DFT results

Crystal, Space group, System, Functional, Remark, Result
"single Ti atom on S-deficient freestanding monolayer 1H-MoS₂, two neighbouring S atoms removed from the top surface", -, adsorbed from above, r2SCAN+rVV10, -, QTAIM charge of Ti 1.19 e; site-projected moment of Ti (Hirshfeld scheme) 0.00 Bohr magnetons; N↑ − N↓ 0 Bohr magnetons; shortest Ti-Mo distance 2.55 Å; shortest Ti-S distance 2.70 Å
"one Ti atom on suspended single-layer h-BN with a 21.8° tilt GB made of 5-7 rings, N-N bonded", -, adsorbed from above, r2SCAN+rVV10, -, QTAIM charge of Ti 0.38 e; site-projected moment of Ti (Hirshfeld scheme) 3.22 Bohr magnetons; N↑ − N↓ 4 Bohr magnetons; shortest Ti-N distance 2.46 Å; shortest Ti-B distance 2.50 Å
TiN(001)/a-HfO₂/TiN(001) MIM structure with 5.2 added oxygen atoms per nm², -, Ti atom (bonded to 1 C at 1.99 Å and 5 N at 2.09 to 2.32 Å; bonded to the added C; 2.0 Å into the electrode from the electrode's outer plane) at interstitial C (in the electrode's outer plane) in a stack, DFT (r2SCAN), "one small model of the interface; the stack has a lower, rebuilt form; includes a wider rearrangement of the stack; atoms move off their sites", ground-state Bader charge of Ti 1.83 e
bare TiN(100) surface, -, "surface Ti atom (bonded to 5 N, and to N of the adsorbate; level with the adsorbate-free surface's top heavy atom; one of 2 alike) beside intact adsorbed Hf(NMe2)4, adsorption density 0.86 nm⁻²", r2SCAN on r2SCAN+rVV10 geometries, -, "ground-state Bader charge of Ti 1.87 e; Ti Bader charge (core-hole state, incl. hole charge) 1.49 e"
pristine (001) facet of C54-type TiSi₂, -, "surface Ti atom (bonded to 8 Si, and to Cl of the adsorbate; 0.1 Å above the adsorbate-free surface's top heavy atom) beside reacted ClF3 (split into Cl (on Ti) and 3 × F (on Ti)), adsorption density 0.64 nm⁻²", r2SCAN on r2SCAN+rVV10 geometries, "the thin slab distorts; the surface is metastable, as it has a lower form; other products may be lower", "ground-state Bader charge of Ti 1.40 e; Ti Bader charge (core-hole state, incl. hole charge) 1.00 e"
amorphous HfO2 and amorphous SiO2 between TiN(001) electrodes with 1.7 more O per nm², -, Ti atom (bonded to 5 N at 2.02 to 2.16 Å and 1 F at 2.23 Å; bonded to the added F; in the electrode's outer plane against the amorphous SiO2) at F on O's site (2.1 Å into the amorphous SiO2 from the electrode's outer plane) in a stack, DFT (r2SCAN), one small model of the interface, ground-state Bader charge of Ti 1.94 e
orthorhombic Hf0.5Zr0.5O2 between TiN(111) electrodes with 5.6 more O per nm², -, "Ti atom (bonded to 3 N at 1.98 to 2.09 Å, 2 O at 2.17 to 2.18 Å and 1 Cl at 2.43 Å; bonded to the added Cl; in the electrode's outer plane that the polarization points away from) at Cl on O's site (1.6 Å into the orthorhombic Hf0.5Zr0.5O2 from the electrode's outer plane that the polarization points away from) in a stack", DFT (r2SCAN), one small model of the interface; the oxide has a head-to-head domain wall, ground-state Bader charge of Ti 1.69 e
single interstitial Ti atom in a-Ru₈₀P₂₀, -, "largest-void insertion with ionic relaxation, mean of the per-site values", DFT (r2SCAN), a learned potential made the glass, "Bader charge of Ti at its equilibrium site 1.46 e; VB(Ti), relaxed site 8.9 Å^3; local moment on the Ti atom at its resting site 0.0 Bohr magnetons; nearest-neighbor distance of Ti in the relaxed structure 2.46 Å"
single interstitial Ti atom in a-Ru₇₀Ta₃₀, -, "largest-void insertion with ionic relaxation, mean of the per-site values", DFT (r2SCAN), a learned potential made the glass, "Bader charge of Ti at its equilibrium site 1.31 e; VB(Ti), relaxed site 9.2 Å^3; local moment on the Ti atom at its resting site 0.0 Bohr magnetons; nearest-neighbor distance of Ti in the relaxed structure 2.39 Å"
Ru, No. 194, "Ti substitutional, 96 atoms in the defect-free supercell", DFT (r2SCAN), -, q_Bader(Ti) 1.43 e; minimum Ti-Ru distance 2.66 Å; off-centre shift of titanium relative to its lattice site 0.00 Å; nearest-neighbour coordination of titanium 12; relaxation volume 1.8 Å^3; minimum eigenvalue of the force-dipole tensor 3.2 eV
one Ti atom on free-standing monolayer 1T-HfS2 with one S vacancy in the upper face, -, where it lands from below, r2SCAN+rVV10, -, QTAIM charge of Ti 1.03 e; site-projected moment of Ti (Hirshfeld scheme) 0.00 Bohr magnetons; N↑ − N↓ 0 Bohr magnetons; shortest Ti-S distance 2.31 Å; shortest Ti-Hf distance 2.92 Å
"O-covered Mo(110) (0.50 ML, threefold sites, 2×1)", -, "Ti atom (bonded to 4 Cl, and to 2 O of the surface) of intact adsorbed TiCl4, adsorption density 0.89 nm⁻²", r2SCAN on r2SCAN+rVV10 geometries, "partly dissociated, with a bond stretched by over 18%; at best metastable, as a reacted form is lower", "ground-state Bader charge of Ti 2.06 e; Ti Bader charge (core-hole state, incl. hole charge) 1.68 e; Bader electrons gained by the adsorbate upon core-hole creation (overestimates the charge transfer) 1.23"
single Ti atom on freestanding pristine hexagonal bilayer SiO₂, -, adatom at its binding site, r2SCAN+rVV10, -, QTAIM charge of Ti 0.15 e; site-projected moment of Ti (Hirshfeld scheme) 3.67 Bohr magnetons; N↑ − N↓ 4 Bohr magnetons; shortest Ti-O distance 2.45 Å
"bare, unpassivated amorphous InGaZnO₄", -, "Ti atom (bonded to 4 Cl, and to 2 O of the surface) of intact adsorbed TiCl4, adsorption density 0.86 nm⁻²", r2SCAN on r2SCAN+rVV10 geometries, "one small patch, and a learned potential made the glass", ground-state Bader charge of Ti 2.15 e
bare rutile TiO2(110), -, surface Ti atom (bonded to 6 O; 1.1 Å below the surface's top heavy atom; one of 6 alike), r2SCAN on r2SCAN+rVV10 geometries, -, "ground-state Bader charge of Ti 2.29 e; Ti Bader charge (core-hole state, incl. hole charge) 2.10 e"
Ta, Im-3m, "Ti migration by the vacancy mechanism, on Ta's site, paired with a vacancy of Ta", DFT (r2SCAN), -, "Bader charge of Ti in the lowest-energy configuration 1.03 e; m_Ti, lowest-energy state 0.0 Bohr magnetons; defect-induced volume change upon relaxation, lowest-energy state -8.3 Å^3; shortest Ti-Ta distance in the lowest-energy state 2.84 Å"
clean Cu(111), -, "Ti atom (in C6H18N3Ti; bonded to 3 N, and to 3 Cu of the surface) of the adsorbed product of the step Ti(NMe2)4 → Ti(NMe2)3* + NMe2*, adsorption density 1.14 nm⁻²", r2SCAN on r2SCAN+rVV10 geometries, the product may have lower forms, "ground-state Bader charge of Ti 1.88 e; Ti Bader charge (core-hole state, incl. hole charge) 1.50 e; Bader electrons gained by the adsorbate upon core-hole creation (overestimates the charge transfer) 1.05"
bare RuAl(110) surface, -, "Ti atom (bonded to 4 Br, and to Ru of the surface) of intact adsorbed TiBr4, adsorption density 1.00 nm⁻²", r2SCAN on r2SCAN+rVV10 geometries, "partly dissociated, with a bond stretched by over 18%; at best metastable, as a reacted form is lower", "ground-state Bader charge of Ti 1.53 e; Ti Bader charge (core-hole state, incl. hole charge) 1.19 e; Bader electrons gained by the adsorbate upon core-hole creation (overestimates the charge transfer) 1.20"
TiN(001)/a-Al₂O₃/TiN(001) MIM structure with 5.2 added oxygen atoms per nm², -, Ti atom (bonded to 4 N at 2.02 to 2.15 Å and 2 O at 2.03 to 2.22 Å; 2.2 Å from the defect's centre; in the electrode's outer plane) at an N vacancy (in the electrode's outer plane) in a stack, DFT (r2SCAN), "one small model of the interface; the stack has a lower, rebuilt form; includes a wider rearrangement of the stack; atoms move off their sites", ground-state Bader charge of Ti 2.03 e
single Ti atom on free-standing graphene with a C monovacancy whose 3 edge atoms are substituted by N, -, adatom at its binding site, r2SCAN+rVV10, -, QTAIM charge of Ti 1.42 e; shortest Ti-N distance 1.93 Å
one Ti atom on free-standing pristine monolayer 1T-PtS2, -, where it lands, r2SCAN+rVV10, -, QTAIM charge of Ti 1.71 e; site-projected moment of Ti (Hirshfeld scheme) 0.00 Bohr magnetons; N↑ − N↓ 0 Bohr magnetons; shortest Ti-S distance 2.32 Å; shortest Ti-Pt distance 2.59 Å
amorphous Al₂O₃ surface at a coverage of 7.2 OH per nm², -, "Ti atom (bonded to 4 F, and to 3 O of the surface) of intact adsorbed TiF4, adsorption density 0.90 nm⁻²", r2SCAN on r2SCAN+rVV10 geometries, "one small patch, and a learned potential made the glass; the surface is metastable, as it has a lower form; partly dissociated, with a bond stretched by over 18%; a bond of the surface opens", ground-state Bader charge of Ti 2.42 e
WSi2, I4/mmm, "Ti on W's site at the stacking fault on (110), with a shift of 1/4[1-11]", DFT (r2SCAN), -, "Q_Bader(Ti), site nearest the fault plane 1.18 e; dNN(Ti), site closest to fault plane 2.553 Å; Bader charge of Ti far from the fault 1.17 e; Ti nearest-neighbour distance far from the fault plane 2.578 Å; relaxation volume at a bulk-like site far from the fault plane 1.1 Å^3"
gaseous titanium tetrafluoride (TiF4), -, "Ti atom (bonded to 4 F), free molecule", r2SCAN on r2SCAN+rVV10 geometries, -, "ground-state Bader charge of Ti 2.39 e; Ti Bader charge (core-hole state, incl. hole charge) 2.29 e"
monoclinic ZrO2(010) between TiN(001) electrodes with 5.5 more O per nm², -, Ti atom (bonded to 1 O at 2.05 Å and 5 N at 2.08 to 2.15 Å; bonded to the added O; 4.2 Å into the electrode from the electrode's outer plane) at interstitial O (2.4 Å into the electrode from the electrode's outer plane) in a stack, DFT (r2SCAN), one small model of the interface; includes a wider rearrangement of the stack; atoms move off their sites, ground-state Bader charge of Ti 1.87 e
clean Si-Co-Si trilayer-terminated CoSi₂(111), -, "Ti atom (in Cl3Ti; bonded to 3 Cl, and to 4 Si and 3 Co of the surface) of reacted TiCl4 (split into Cl3Ti (on Co and Si) and Cl (on Co and Si)), adsorption density 0.91 nm⁻²", r2SCAN on r2SCAN+rVV10 geometries, other products may be lower, "ground-state Bader charge of Ti 1.64 e; Ti Bader charge (core-hole state, incl. hole charge) 1.25 e; Bader electrons gained by the adsorbate upon core-hole creation (overestimates the charge transfer) 1.31"
N1 W1, No. 221, Ti diffusing interstitially, DFT (r2SCAN), -, Bader charge on Ti at the saddle point 1.67 e; m_Ti at the TS 0.0 Bohr magnetons; defect relaxation volume in the saddle-point configuration 11.9 Å^3; closest Ti-N contact in the saddle-point configuration 2.04 Å
amorphous SiO2 between TiN(001) electrodes with 1.7 more O per nm², -, Ti atom (bonded to 5 N at 1.98 to 2.17 Å; in the electrode's outer plane) in a stack, DFT (r2SCAN), one small model of the interface, ground-state Bader charge of Ti 1.87 e
Ti on Ta's site in amorphous Ru37Ta37N26, -, mean over sites, DFT (r2SCAN), a learned potential made the glass, QTAIM charge of Ti 1.64 e; volume assigned to titanium by Bader partitioning of the charge density 9.3 Å^3; local moment on the Ti atom 0.0 Bohr magnetons; nearest-neighbor distance of Ti 2.02 Å
single interstitial Ti atom in a-W₄N, -, "largest-void insertion with ionic relaxation, mean of the per-site values", DFT (r2SCAN), a learned potential made the glass, "net atomic charge of Ti from Bader analysis, saddle point of the easiest hop 1.30 e; Bader atomic volume of Ti at the saddle point of the lowest-barrier jump 9.5 Å^3; magnetic moment of Ti at the saddle point of the jump with the lowest migration barrier 0.0 Bohr magnetons; nearest-neighbour distance of Ti at the saddle point of the lowest-barrier hop 2.05 Å"
clean W(110), -, "Ti atom (in C6H18N3Ti; bonded to 3 N, and to 2 W of the surface) of the adsorbed product of the step Ti(NMe2)4 → Ti(NMe2)3* + NMe2*, adsorption density 0.88 nm⁻²", r2SCAN on r2SCAN+rVV10 geometries, the product may have lower forms, "ground-state Bader charge of Ti 1.62 e; Ti Bader charge (core-hole state, incl. hole charge) 1.23 e; Bader electrons gained by the adsorbate upon core-hole creation (overestimates the charge transfer) 1.19"
Ti₃AlC(001)/monoclinic HfO₂(001)/Ti₃AlC(001), -, Ti atom (bonded to 2 O at 2.11 to 2.48 Å and 3 Al at 2.75 to 3.00 Å; bonded to the added O; in the electrode's outer plane) at O on C's site (2.1 Å into the electrode from the electrode's outer plane) in a stack, DFT (r2SCAN), one small model of the interface; the stack's own moments are left out, ground-state Bader charge of Ti 0.92 e